r²SCAN+rVV10 run on SbP [C2/m] finished: d_interlayer (bulk) = 5.48 angstrom, shortest interlayer contact = 3.69 angstrom